r²SCAN predicts that Au4 La2 Nb3 Ta1 (C222) has a crystal density of 11.57 g/cm^3, a mean nearest-neighbour (NN) spacing of 2.871 Å, a lattice parameter a of 5.559 Å, a b of 14.07 Å, a unit cell dimension c of 5.599 Å and a mean bond length between the Au site and its 5 nearest neighbours of 2.871 Å.

HSE06 predicts that Ba2SrNa (Pmmm) (remark: doubtful: it relaxed to a cell whose proportions differ from the given one's by over 8%) has a formation energy of 0.04 eV per atom.

vdW-DF-cx gives Co4 Ni1 Ti3 (Im-3m) a formation energy of -0.35 eV per atom.

r²SCAN predicts that B5 P3 Sb2 (R3m) (remark: without LO-TO splitting) has a maximum zone-center phonon frequency (no LO-TO splitting) of 794 cm^-1.

rVV10 gives S1 Se3 Sn5 Te1 (I4mm) (remark: doubtful: it includes the strain energy of another functional's geometry) a formation energy of -0.44 eV per atom.

r²SCAN gives Fe1 Na2 O2 (P-3m1) (remark: not the ground state) a cell volume per atom of 14.2 A^3/atom.

PBEsol gives C5 Hf1 Si2 Ta2 (P3m1) a cell volume per atom of 12.8 A^3/atom.

r2SCAN+D3(BJ)-ATM predicts that In1 Nb5 (P4/mmm) has a mean density of states in a window of roughly ±0.2 eV centred on E_F of 0.754 states/eV per atom.

HSE06 predicts that LiMnCl6 (C2/m) (remark: doubtful: it includes the strain energy of another functional's geometry) has a formation energy of -0.89 eV per atom.

r²SCAN gives Co4 Si4 Ta1 Zr1 (Cmmm) ((001) plane strained biaxially by +0.8%) (remark: without LO-TO splitting) a maximum zone-center phonon frequency (no LO-TO splitting) of 534 cm^-1.

HSE06 predicts that Ir1 Ru2 (P-6m2) has a frequency of the lowest Γ-point optical mode (negative values denote imaginary frequencies) of 84.22 cm^-1.

HSE06 gives Al2 Ga3 In1 N6 (Pmm2) a calculated E_g of 2.68 eV.

HSE06+D3 gives C1 O2 (Pa-3) (at 6 GPa) a calculated minimum direct band gap of 9.086 eV.

PBEsol predicts that YPd2Ge2 (I4/mmm) (+0.5% uniaxial strain along [100]) (remark: without LO-TO splitting) has a maximum zone-center phonon frequency (no LO-TO splitting) of 270 cm^-1.

RPA@r2SCAN gives ordered MgSe0.5Te0.5 (P4/mmm) a formation energy of -1.23 eV per atom.

HSE06 gives Ag1 O1 Se1 Y1 (P4/nmm) (using the LaAgOSe cell parameters) a calculated E_g of 1.67 eV.

PET-OMat-S (machine-learned potential) gives Pb1 S1 Se1 Sn1 (P2/m) (ε_[100] = -1.5%, uniaxial) a cell volume per atom of 27.4 A^3/atom.

RPA@r2SCAN predicts that chalcopyrite CuAlS2 (I-42d) has a formation energy of -1.11 eV per atom.

r2SCAN-L gives C1 Hf2 Se1 (R-3m) a mean density of states in a window of roughly ±0.2 eV centred on E_F of 0.299 states/eV per atom and an average v_F of 3.496 10⁵ m/s.

vdW-DF3-opt1 predicts that NiAs-type TiSe (P63/mmc) (remark: without LO-TO splitting) has a maximum zone-center phonon frequency (no LO-TO splitting) of 269 cm^-1.

r²SCAN predicts that TlTaF6 (R-3m) has a calculated minimum direct band gap of 5.508 eV.

v2-sregTM gives N1 Ni3 (P-6m2) a mean density of states in a window of roughly ±0.2 eV centred on E_F of 0.689 states/eV per atom, an average v_F of 2.626 10⁵ m/s, a spin polarisation near the Fermi level of -42.86 % and a maximum site-projected spin moment of 0.626 Bohr magnetons.

r²SCAN predicts that C2 Ca1 N2 Se2 (C2/c) (ε_[010] = +3.6%, uniaxial) has a frequency of the lowest Γ-point optical mode (negative values denote imaginary frequencies) of 45.40 cm^-1.

r2SCAN0+SOC predicts that F4 O2 Rb2 W1 (C2/m) (using the K2WO2F4 cell parameters) has a calculated E_g of 5.28 eV.